Calculated properties

rhombohedral Al3VO6 (R3, No. 146); r2SCAN+U; bulk modulus B0 246 GPa
full-Heusler Fe2TiSb(221) surface; r2SCAN; surface formation energy 1.6 J/m2
tetragonal LiNiPd2 (P4/mmm, No. 123); r2SCAN; cell volume per atom 13 A^3/atom
tetragonal Co3Rh5 (P-4m2, No. 115); r2SCAN; total magnetic moment per atom 1.4 μ_B/atom
tetragonal GaRhF6 (P-421m, No. 113); r2SCAN; density 5.00 g/cm³; ΔE vs. competing phases 34 meV atom⁻¹; cohesive energy per atom 4.02 eV per atom
Sr3Nb2CS4 (Cmmm); r2SCAN; ΔHf -1.4 eV per atom
MoGa2Si (C2/c); r2SCAN; cell volume per atom 18 A^3/atom
monoclinic ScRh3O6 (C2/m, No. 12); r2SCAN; ΔHf -1.5 eV per atom
Y4MoFe7Si8 (C2), double counting: fixed, bands: pbesol, kelvin: 600; PBEsol+DMFT at 600 K with a fixed double counting, paramagnetic; calculated paramagnetic-phase band gap from dynamical mean-field theory 0.0 eV; m*/m_DFT from DMFT 2.81; γ per formula unit (DMFT) 196.6 mJ/(mol K²); maximum single-axis long-lived local moment of the paramagnetic phase from DMFT 1.44 μ_B; largest equal-time local moment along one axis in DMFT 2.14 μ_B
monoclinic Cu3NiSi4O12 (P2/m, No. 10); r2SCAN+U; modulus of rigidity (G) 33 GPa; Young's modulus of elasticity 80 GPa
BaTe2O7 (Imma); DD-RSH-CAM with spin-orbit coupling; calculated band gap 4.3 eV
monoclinic SiAs2Se7 (P2/c, No. 13); r2SCAN+rVV10; ΔHf -0.1 eV per atom